Simulation summary

monoclinic Ir$_3$Co$_5$Nb$_4$ in P2/m by r2SCAN (remark: doubtful: the cell and its end members may not have kept one structure) -> alloy formation enthalpy from the Fd$\bar{3}$m parent compounds NbCo$_2$ and NbIr$_2$ -164.6 meV atom⁻¹
monoclinic Ir$_5$Co$_3$Nb$_4$ in P2/m by r2SCAN (remark: doubtful: the cell and its end members may not have kept one structure) -> alloy formation enthalpy from the Fd$\bar{3}$m parent compounds NbCo$_2$ and NbIr$_2$ -144.5 meV atom⁻¹